DFT results

When Ta$_{4}$RuCo [I422, tetragonal] is calculated with PET-OMat-S (machine-learned potential), the volume per atom is 16.5 Å3/atom.

When KRhSe2 [P-3m1] is calculated with GGA-PBEsol, the calculated energy gap is 0.74 eV.